Simulation summary

| Formula | Symmetry | Case | Functional | Remark | Result |
|---|---|---|---|---|---|
| tetragonal LaOF | P4/nmm | Co on La's site | r2SCAN with HSE06 band edges | - | emission width at 300 K (electron capture at charge 0) 0.67 eV |
| BaZn2(PO4)2 | P21/c | Zn_{i} defect | r2SCAN with HSE06 band edges | further charges may be stable | emission width at 300 K (hole capture at charge 0) 0.74 eV |
| sodium platinum selenide (Na2PtSe2) | Cmc21 | Fe_{Pt} defect | r2SCAN with HSE06 band edges | - | emission width at 300 K (electron capture at charge +1) 0.34 eV |
| HP2-SiS2 | - | Cl_{S} defect, Wyckoff 4e, x = 0.41, y = 0.14, z = 0.58 | r2SCAN with HSE06 band edges | - | emission width at 300 K (hole capture at charge 0) 0.58 eV |